Within r2SCAN meta-GGA, FeCoPd [P3m1] (remark: doubtful: it includes the strain energy of another functional's geometry) is found to have a formation energy from the elements of 0.05 eV per atom.

Within revPBE, MnPdGe [P6̄2m] (spins ferromagnetic) (remark: doubtful: it includes the strain energy of another functional's geometry) is found to have a formation energy from the elements of -0.30 eV per atom.